Task: estimate the HSE06 hybrid DFT result for the (F_O + Mg_Al) complex in rhombohedral perovskite lanthanum aluminate (lowest-energy configuration for each charge state) (remark: rough, as the host's stress is far from linear; the supercell may bias an open shell's anisotropy; it may have changed its form; a charge isn't stable at this strain; not checked against measurements).
Answer: thermodynamic transition level ε(+2/+1) relative to the valence band maximum under -2% biaxial strain in the (001) plane -0.116 eV

Task: estimate the HSE06 hybrid DFT result for the (Al_Hf + Ta_Hf) complex in hafnium oxide (HfO2) (Pca2_1) (lowest-energy configuration for each charge state) (remark: the supercell may bias an open shell's anisotropy; it may have changed its form; not checked against measurements).
Answer: thermodynamic transition level ε(0/-1) relative to the valence band maximum under -2% biaxial strain in the (001) plane 5.016 eV